Ba2MnZn2As2O2 (I4/mmm)
functional: DFT (r2SCAN)
net magnetization: 0.00 μB/atom

Zr2Sb (I4/mmm)
functional: DFT (r2SCAN)
zirconium phonon band centre: 152 cm^-1
antimony phonon band centre: 143 cm^-1

Ti$_{2}$Bi (I4/mmm)
functional: DFT (r2SCAN)
calculated band gap: 0.00 eV

α-ZrW$_{2}$O$_{8}$, electrons
functional: r2SCAN + SOC
peak thermoelectric power factor per relaxation time at room temperature: 12 ×10¹⁰ W/(m K² s)
peak thermoelectric power factor per relaxation time at 600 K: 12 ×10¹⁰ W/(m K² s)
peak thermoelectric power factor per relaxation time at 900 K: 12 ×10¹⁰ W/(m K² s)

KBi(SO$_{4}$)Cl$_{2}$ (P2$_{1}$2$_{1}$2$_{1}$)
functional: DFT (r2SCAN)
remark: signs depend on the cell's orientation
piezoelectric stress coefficient e$_{14}$: -0.06 C m⁻²
piezoelectric stress coefficient e$_{25}$: 0.15 C m⁻²
piezoelectric stress coefficient e$_{36}$: 0.16 C m⁻²

wurtzite MgTe (P63mc)
functional: DFT (r2SCAN)
electron-phonon contribution to the band gap temperature coefficient at room temperature (fixed lattice): -0.89 meV/K
electron-phonon zero-point renormalization of the band gap (fixed lattice): -112 meV
constant-volume vibrational band-gap renormalisation at room temperature: -320 meV

double perovskite Cs$_{2}$NaSmCl$_{6}$, holes
functional: r2SCAN + SOC
Seebeck coefficient S at T = 600 K and doping concentration 1e+18 cm⁻³: 802 μV K⁻¹
Seebeck coefficient S at T = 600 K and doping concentration 1e+19 cm⁻³: 603 μV K⁻¹
Seebeck coefficient S at T = 600 K and doping concentration 1e+20 cm⁻³: 405 μV K⁻¹
Seebeck coefficient S at T = 600 K and doping concentration 1e+21 cm⁻³: 207 μV K⁻¹

Sb$_{2}$SeS$_{2}$ (Pnma)
functional: r2SCAN+rVV10
remark: has imaginary modes
most negative vibrational frequency of the lattice: -111 cm^-1
max. phonon frequency: 308 cm^-1